amorphous B28.2Ca8.6Si4.1O59.1 was studied in r²SCAN+rVV10 (remark: a learned potential made the glass), where its density equals 2.362 g/cm³, its Young's modulus equals 51.5 GPa, its mean coordination of the cations equals 3.98, its mean bond length equals 1.769 Å and its formation energy equals -2.77 eV/atom.
Within a learned potential, amorphous Si24.6La5.6Al4.9O64.9 is found to have a density of 2.953 g/cm³, a number density of 67.37 atoms/nm³ and a mean coordination of the cations of 4.48.
amorphous Ti17.1La9.1Nb7.4O66.4 was studied in r²SCAN+rVV10 (remark: a learned potential made the glass), where its density equals 4.872 g/cm³, its Young's modulus equals 102 GPa, its mean coordination of the cations equals 6.26, its mean bond length equals 2.146 Å and its formation energy equals -3.37 eV/atom.
Zr–La–Lu–Ba–O glass (17.4 at.% Zr, 7.9 at.% La, 6.4 at.% Lu, 6 at.% Ba and 62.3 at.% O) was studied in r²SCAN+rVV10 (remark: a learned potential made the glass), where its density equals 6.106 g/cm³, its Young's modulus equals 87.5 GPa, its mean coordination of the cations equals 6.37, its mean bond length equals 2.343 Å and its formation energy equals -3.63 eV/atom.
amorphous AsSeS (atomic ratio As:Se:S = 36:14:50) was studied in r²SCAN+rVV10 (remark: a learned potential made the glass), where its density equals 3.324 g/cm³, its Young's modulus equals 14.4 GPa, its mean coordination equals 2.36, its mean bond length equals 2.300 Å and its formation energy equals -0.0476 eV/atom.
amorphous Si–Y–O–N (31.7 at.% Si, 10.6 at.% Y, 14.4 at.% O and 43.3 at.% N) was studied in r²SCAN+rVV10 (remark: a learned potential made the glass), where its density equals 3.642 g/cm³, its Young's modulus equals 178 GPa, its mean coordination of the cations equals 4.61, its mean bond length equals 1.963 Å and its formation energy equals -1.77 eV/atom.
amorphous Si20.6Na11.3B8.5O59.6 was studied in r²SCAN+rVV10 (remark: a learned potential made the glass), where its density equals 2.263 g/cm³, its Young's modulus equals 47.6 GPa, its mean coordination of the cations equals 4.22, its mean bond length equals 1.871 Å and its formation energy equals -2.74 eV/atom.
Within r²SCAN+rVV10, amorphous Al22.2Ba10.3Si6.6Sr2.1O58.8 (remark: a learned potential made the glass) is found to have a density of 3.731 g/cm³, a Young's modulus of 72.4 GPa, a mean coordination of the cations of 5.01, a mean bond length of 2.189 Å and a formation energy of -3.23 eV/atom.
amorphous Sn23.4Si7.6Mg3.4O65.5 was studied in r²SCAN+rVV10 (remark: a learned potential made the glass), where its density equals 5.371 g/cm³, its Young's modulus equals 116 GPa, its mean coordination of the cations equals 5.36, its mean bond length equals 1.995 Å and its formation energy equals -2.07 eV/atom.
Within r²SCAN+rVV10, amorphous Zn25.5Sn16.3O58.2 (remark: a learned potential made the glass) is found to have a density of 6.142 g/cm³, a Young's modulus of 111 GPa, a mean coordination of the cations of 4.91, a mean bond length of 2.027 Å and a formation energy of -1.67 eV/atom.
Within r²SCAN+rVV10, amorphous GeAsSeS (atomic ratio Ge:As:Se:S = 17:22:24:37) (remark: a learned potential made the glass) is found to have a density of 3.491 g/cm³, a Young's modulus of 15.6 GPa, a mean coordination of 2.56, a mean bond length of 2.323 Å and a formation energy of -0.159 eV/atom.
amorphous GeSiTe (atomic ratio Ge:Si:Te = 29:37:34) was studied in r²SCAN+rVV10 (remark: a learned potential made the glass), where its density equals 4.517 g/cm³, its Young's modulus equals 47.5 GPa, its mean coordination equals 3.33, its mean bond length equals 2.504 Å and its formation energy equals 0.111 eV/atom.
amorphous GeSiSbS (atomic ratio Ge:Si:Sb:S = 18:9:9:64) was studied in a learned potential, where its density equals 2.638 g/cm³, its number density equals 33.74 atoms/nm³ and its mean coordination equals 2.645.
Within r²SCAN+rVV10, amorphous In21.9Sn9.4Zn4.7Al3.1O60.9 (remark: a learned potential made the glass) is found to have a density of 6.454 g/cm³, a Young's modulus of 113 GPa, a mean coordination of the cations of 5.43, a mean bond length of 2.097 Å and a formation energy of -1.87 eV/atom.
amorphous Bi21.5W11.6O66.9 was studied in r²SCAN+rVV10 (remark: a learned potential made the glass), where its density equals 7.457 g/cm³, its Young's modulus equals 38.1 GPa, its mean coordination of the cations equals 5.47, its mean bond length equals 2.169 Å and its formation energy equals -1.79 eV/atom.
Within r²SCAN+rVV10, amorphous Sn25.8Zr3.8In3.1Zn1.7O65.6 (remark: a learned potential made the glass) is found to have a density of 6.393 g/cm³, a Young's modulus of 134 GPa, a mean coordination of the cations of 5.89, a mean bond length of 2.081 Å and a formation energy of -1.95 eV/atom.